First-principles data

r2SCAN predicts that Ba3Y4O9 [R32] has a volume of 17.1 Å³/atom.

r2SCAN predicts that Na2ZnSnSe4 [I-42m] has a formation energy of -0.88 eV/atom.